Computed values

We ran r2SCAN+rVV10 on tetragonal ThLaSb in P4/nmm, no. 129 and found that its elastic shear modulus is 30.2 GPa and its elastic modulus is 78.2 GPa.
We ran r2SCAN+U+rVV10 on triclinic TiSCl in P1, no. 1 and found that its total magnetic moment per atom is 0.00 μ_B/atom.
We ran r²SCAN on TaVO5 in P4/n and found that its D_calc is 5.70 g/cc, its E_hull (compound itself excluded from the hull) is 26 meV per atom and its cohesive energy (E_coh) is 6.64 eV per atom.
We ran r²SCAN on monoclinic FeMnYO4 in C2/m, no. 12 and found that its largest atomic magnetic moment is 3.84 Bohr magnetons, its magnetization is 0.00 T and its ferromagnetic stabilization energy relative to the lowest competing magnetic order is -197 meV per magnetic atom.
We ran r²SCAN on tetragonal ZnPd2Ti in I4/mmm, no. 139 and found that its volume is 14.6 Å^3/atom.
We ran r²SCAN on monoclinic MgNiO4H2 in Pm, no. 6 (spin polarization neglected) and found that its incompressibility is 145 GPa.
When orthorhombic rubidium telluride in Fddd, no. 70 is calculated with r2SCAN+rVV10, the enthalpy of formation is -1.09 eV per atom.
When monoclinic MnCu3O5 in P2/m, no. 10 is calculated with r²SCAN (remark: the magnetic order is undecided), the largest atomic magnetic moment is 2.50 Bohr magnetons, the magnetization is 0.00 T, the absolute spin polarisation at the Fermi level is 73 % and the ferromagnetic stabilization energy relative to the lowest competing magnetic order is -38 meV per magnetic atom.